Q: What does r2SCAN give for Zr<sub>2</sub>PdGa<sub>3</sub> in Cm?
A: The states at the Fermi level is 0.43 per eV per atom.

Task: estimate the r2SCAN+rVV10 result for RbScGeS<sub>3</sub> in P2<sub>1</sub>/m.
Answer: electron density of states mass 1.2 m_e, effective density of conduction states at 300 K 3.1e+19 per cm³, distance to the next conduction band 0.10 eV, hole mass 1.2 m_e, hole density of states mass 3.9 m_e and effective density of valence states at 300 K 1.9e+20 per cm³

Q: What does r2SCAN give for Cu<sub>2</sub>Au<sub>5</sub> in C2/c?
A: The volume is 16.0 Å³/atom.

Q: What does r2SCAN+rVV10 give for Rb<sub>2</sub>Li<sub>2</sub>ThSe<sub>4</sub> in C2/m?
A: The electron mass (along b) is 0.56 m_e and the electron mass (along c) is 0.67 m_e.

Q: What does r2SCAN give for La2AuN in Cmcm?
A: The elastic constant (C11) is 112 GPa, the elastic constant (C12) is 58.4 GPa, the elastic constant (C13) is 57.1 GPa, the elastic constant (C22) is 159 GPa, the elastic constant (C23) is 66.2 GPa and the elastic constant (C33) is 146 GPa.

Task: estimate the r2SCAN+rVV10 result for Ba<sub>5</sub>SrSb<sub>4</sub> in C2/m.
Answer: bulk over shear modulus 2.19, longitudinal sound speed 3.02 km/s, transverse sound speed 1.61 km/s, mean sound speed 1.80 km/s, Debye temperature 152 K and minimum lattice thermal conductivity 0.28 W/(m K)

Q: What does r2SCAN give for Sc5IrPt2In2 in P4/mbm?
A: The permittivity at 633 nm (ε1) is -1.5 and the permittivity at 633 nm (ε2) is 21.

Q: What does r2SCAN give for Hf<sub>3</sub>RuAl<sub>3</sub>Ge<sub>2</sub> in P-62m?
A: The unscreened plasma energy of free electrons is 3.09 eV, the least unscreened plasma energy over polarisations is 3.00 eV, the lowest plasmon is 18.49 eV, the sunlight absorbed by an opaque piece is 48 %, the daylight through a 10 nm film is 21 % and the width of hyperbolic range is 0.00 eV.

Q: What does r2SCAN give for ScHf<sub>3</sub>Fe<sub>8</sub> in R3m?
A: The states at the Fermi level is 0.50 per eV per atom.

Q: What does r2SCAN give for CaLaNi<sub>2</sub>In<sub>4</sub> in Amm2?
A: The interband ε2 (3 eV) is 14 and the interband ε2 (5 eV) is 6.6.

Q: What does r2SCAN+rVV10 give for Sr<sub>2</sub>Au<sub>4</sub>GeSb<sub>3</sub> in P-4m2?
A: The absorption of a small sphere in water (400 to 700 nm) is 17 μm²/μm³ and the absorption of a small sphere in water (700 to 1350 nm) is 8.0 μm²/μm³.

Task: estimate the r2SCAN result for Ta3W in P2/m (remark: metallic, and in good metals electrons carry most of the heat).
Answer: electronic thermal conductivity by Wiedemann Franz at 300 K 56 W/(m K), bulk over shear modulus 3.18, longitudinal sound speed 4.32 km/s, transverse sound speed 2.03 km/s, mean sound speed 2.29 km/s, Debye temperature 263 K and minimum lattice thermal conductivity 0.69 W/(m K)

Task: estimate the r2SCAN result for Cr3Si-type Nb<sub>3</sub>Pt.
Answer: elastic constant (C11) 397 GPa, elastic constant (C12) 126 GPa and elastic constant (C44) 65.2 GPa

Q: What does r2SCAN give for CaNi4B4 in P42/n?
A: The bulk modulus is 187 GPa.

Task: estimate the r2SCAN result for Ru<sub>4</sub>Si<sub>3</sub> in Pnma (remark: metallic, and in good metals electrons carry most of the heat).
Answer: bulk over shear modulus 2.20, longitudinal sound speed 6.67 km/s, transverse sound speed 3.55 km/s, mean sound speed 3.97 km/s, Debye temperature 506 K and minimum lattice thermal conductivity 1.4 W/(m K)

Q: What does r2SCAN+U shifted to the HSE06 gap give for CaVF6 in P-1?
A: The refractive index at long wavelengths is 1.50, the electronic permittivity is 2.26, the refractive index at 589 nm is 1.52, the birefringence at long wavelengths is 0.018, the birefringence at 589 nm is 0.019 and the Abbe number is 41.

Task: estimate the r2SCAN+rVV10 result for Th<sub>4</sub>GeSe<sub>2</sub>S in P2/m.
Answer: states at Fermi level with spin-orbit coupling 0.62 per eV per atom

Task: estimate the r2SCAN+rVV10 result for Pt<sub>3</sub>I<sub>8</sub> in P4<sub>1</sub>2<sub>1</sub>2.
Answer: nearest neighbours (Pt–I) 2.62 Å

Q: What does r2SCAN+U shifted to the HSE06 gap give for MnPdAsO<sub>6</sub> in C2/c?
A: The theoretical onset above band gap is 0.04 eV, the onset of direct absorption at 10 per μm is 1.90 eV, the direct absorption at 589 nm is 9.4 per μm and the efficiency of an ideal solar cell 0.5 μm thick by direct absorption is 28.9 %.

Task: estimate the r2SCAN result for Ti<sub>4</sub>Rh<sub>2</sub>In<sub>5</sub> in P2/m (remark: metallic, and in good metals electrons carry most of the heat).
Answer: bulk over shear modulus 1.93, longitudinal sound speed 4.82 km/s, transverse sound speed 2.67 km/s, mean sound speed 2.97 km/s, Debye temperature 333 K and minimum lattice thermal conductivity 0.80 W/(m K)

Task: estimate the r2SCAN result for YZr<sub>2</sub>Ru in Immm.
Answer: absorption of a small sphere in water (400 to 700 nm) 14 μm²/μm³ and absorption of a small sphere in water (700 to 1350 nm) 4.8 μm²/μm³

Q: What does r2SCAN+rVV10 give for Rb4U3PuTe8 in R-3m?
A: The volume is 38.8 Å³/atom.

Task: estimate the r2SCAN result for TiSe2 in Fd-3m.
Answer: bulk modulus 46 GPa

Q: What does r2SCAN give for Ca2NiAs2 in C2/m?
A: The colour CIELAB (L*) is 69, the colour CIELAB (a*) is -2, the colour CIELAB (b*) is 0.00 and the colour CIELAB (C*) is 2.